Simulation summary

At the r2SCAN meta-GGA level, tetragonal Rb2MgCdAs2 (space group #115) shows a directional harmonic mean hole mass ⟨1/m_h*⟩⁻¹ of 0.517 m₀.